First-principles data

r²SCAN gives Zr4AgIn3 in I4/mmm an incompressibility of 103 GPa.
r²SCAN predicts that Li2IrGa in F-43m has an incompressibility of 105 GPa.
r²SCAN predicts that LaHg2Bi in P4/mmm has an incompressibility of 48 GPa.
r²SCAN+rVV10 predicts that perovskite BaZrS3 in Pnma has an incompressibility of 79 GPa.